{"formula": "silicon-doped tetragonal-phase ZrO2 (P42/nmc), doping level 12.5% of cation sites", "case": "relaxed lattice parameters and positions (zero stress), one Zr28Si4O64 SQS, no configurational averaging", "xc": "r²SCAN", "remark": "not checked against measurements; the tetragonal cell is distorted, and is tetragonal only on average", "ε_∞ (mean)": 4.80}
{"formula": "Hf0.25Zr0.75O2:Ba (Pca2₁, 6.25% cation-site substitution, 3.12% of O sites vacant for charge balance)", "case": "relaxed lattice parameters and positions (zero stress), one Zr23Hf7Ba2O62 SQS, no configurational averaging", "xc": "r2SCAN+rVV10", "remark": "not checked against measurements", "ε_∞ (mean)": 4.91}
{"formula": "monoclinic (P21/c) ZrO2 with Y on 3.12% of the cation sites, Sc on 3.12% of the cation sites and compensating vacancies on 1.56% of the O sites", "case": "stress-free, one quasi-random Zr30YScO63 cell", "xc": "PBEsol", "remark": "not checked against measurements", "ε_∞ (mean)": 5.22}
{"formula": "monoclinic (P21/c) Hf0.5Zr0.5O2 with La on 12.5% of the cation sites and Nb on 12.5% of the cation sites", "case": "stress-free, one quasi-random Hf12Zr12La4Nb4O64 cell", "xc": "r2SCAN+rVV10", "remark": "not checked against measurements; the monoclinic phase is strongly distorted", "ε_∞ (mean)": 4.87}
{"formula": "HfO2 with the monoclinic P21/c structure and dual cation substitution by In (6.25%) and Nb (6.25%)", "case": "relaxed lattice parameters and positions (zero stress), one Hf28In2Nb2O64 SQS, no configurational averaging", "xc": "r²SCAN", "remark": "not checked against measurements", "ε_∞ (mean)": 4.65}
{"formula": "Ta,N-codoped polar orthorhombic Hf0.5Zr0.5O2 (Pca2₁) with Ta on 6.25% of cation sites and N on 3.12% of anion sites", "case": "relaxed lattice parameters and positions (zero stress), one Hf15Zr15Ta2O62N2 SQS, no configurational averaging", "xc": "r2SCAN+rVV10", "remark": "not checked against measurements", "ε_∞ (mean)": 5.06}
{"formula": "Hf0.5Zr0.5O2:Sr (Pca2₁, 3.12% cation-site substitution, 1.56% of O sites vacant for charge balance)", "case": "relaxed lattice parameters and positions (zero stress), one Zr16Hf15SrO63 SQS, no configurational averaging", "xc": "r2SCAN+rVV10", "remark": "not checked against measurements", "ε_∞ (mean)": 4.84}
{"formula": "polar o-phase HfO2 with Zr replacing 50% of the cations plane by plane, in adjacent cation planes normal to its a axis", "case": "variable-cell relaxation to zero stress, Hf16Zr16O64 supercell", "xc": "PBEsol", "remark": "not checked against measurements", "ε_∞ (mean)": 5.33}
{"formula": "Lu/Ta co-doped tetragonal ZrO2 (P42/nmc) with 6.25% Lu and 6.25% Ta on the cation sites", "case": "relaxed lattice parameters and positions (zero stress), one Zr28Lu2Ta2O64 SQS, no configurational averaging", "xc": "HSE06", "remark": "not checked against measurements", "ε_∞ (mean)": 4.70}
{"formula": "ZrO2 with the monoclinic P21/c structure and dual cation substitution by Sc (12.5%) and Nb (12.5%)", "case": "relaxed lattice parameters and positions (zero stress), one Zr24Sc4Nb4O64 SQS, no configurational averaging", "xc": "PBEsol", "remark": "not checked against measurements", "ε_∞ (mean)": 5.49}
{"formula": "HfO2, tetragonal, S.G. P42/nmc, N on 3.12% of anion sites, compensating O vacancies on 1.56% of O sites", "case": "coherent with the polar phase's (111) plane at +2% biaxial strain, in its own energetically preferred orientation, Hf32O61N2 simulation cell", "xc": "r2SCAN+rVV10", "remark": "not checked against measurements; the tetragonal cell is distorted, and is tetragonal only on average", "ε_∞ (mean)": 4.80}
{"formula": "Al,F-codoped polar orthorhombic HfO2 (Pca2₁) with Al on 3.12% of cation sites and F on 1.56% of anion sites", "case": "relaxed lattice parameters and positions (zero stress), one Hf31AlO63F SQS, no configurational averaging", "xc": "LDA", "remark": "not checked against measurements", "ε_∞ (mean)": 5.07}